First-principles data

Q: What does PET-MAD-S 1.6 (machine-learned potential) give for the (100) surface of Ti4Nb4Zn (space group I4/mmm) (14.0 Å film)?
A: The surface energy per unit area is 2.29 J/m².

Task: estimate the DFT (PBEsol) result for the (10-10) surface of hexagonal La3CoGa3Sn2 (space group No. 189) (d_slab = 12.8 Å).
Answer: surface energy per unit area 0.84 J/m²

Task: estimate the DFT (LDA) result for the (110) surface of tetragonal Ag2SiAs2 (space group No. 122) (d_slab = 7.2 Å) (remark: doubtful: it includes the strain energy of another functional's geometry).
Answer: surface energy per unit area 0.65 J/m²

Task: estimate the DFT (PBEsol) result for the (11-20) surface of rhombohedral Cd4HgS4Se (space group No. 160) (d_slab = 6.2 Å).
Answer: surface energy per unit area 0.40 J/m²

Task: estimate the DFT (r2SCAN) result for the (110) surface of tetragonal HfZrAg (space group No. 107) (d_slab = 4.5 Å).
Answer: surface energy per unit area 1.82 J/m²

Task: estimate the PET-OMat-S (machine-learned potential) result for the (0001) surface of Co3Ga4 (space group R-3m) (19.2 Å film).
Answer: surface energy per unit area 1.26 J/m²

Q: What does r2SCAN+rVV10 give for the (100) surface of monoclinic V3Rh7 (space group No. 12) (d_slab = 13.3 Å)?
A: The surface energy per unit area is 3.03 J/m².

Task: estimate the PBEsol+SOC result for the (10-10) surface of hexagonal UPdSn (space group No. 194) (d_slab = 8.5 Å) (remark: doubtful: the cells may be in different spin or electronic states, so their differences needn't come from the stated change).
Answer: surface energy per unit area 1.35 J/m²

Task: estimate the LAK result for the (11-20) surface of rhombohedral LiSn3BiTe5 (space group No. 160) (d_slab = 8.8 Å) (remark: doubtful: it includes the strain energy of another functional's geometry).
Answer: surface energy per unit area 0.12 J/m²

Task: estimate the DFT (r2SCAN) result for the (001) surface of tetragonal Pd4P (space group No. 88) (d_slab = 5.6 Å).
Answer: surface energy per unit area 1.55 J/m²

Task: estimate the DFT (LDA) result for the (010) surface of monoclinic Cu5Sb (space group No. 12) (d_slab = 5.6 Å).
Answer: surface energy per unit area 1.62 J/m²

Task: estimate the DFT (r2SCAN) result for the (001) surface of orthorhombic SrCaAg3 (space group No. 63) (d_slab = 9.3 Å).
Answer: surface energy per unit area 0.75 J/m²

Task: estimate the DFT (PBEsol) result for the (11-20) surface of V3Ru3Ga2 (space group R3m) (10.5 Å film).
Answer: surface energy per unit area 2.48 J/m²

Task: estimate the DFT (r2SCAN) result for the (100) surface of SrPtZn (space group P4/nmm) (8.7 Å film).
Answer: surface energy per unit area 0.90 J/m²

Q: What does DFT (LDA) give for the (100) surface of AuSn5P4 (space group I4/mmm) (3.9 Å film) (remark: doubtful: it includes the strain energy of another functional's geometry)?
A: The surface energy per unit area is 0.67 J/m².

Task: estimate the DFT (PBEsol) result for the (010) surface of orthorhombic MgPtPd4 (space group No. 65) (d_slab = 17.4 Å).
Answer: surface energy per unit area 1.85 J/m²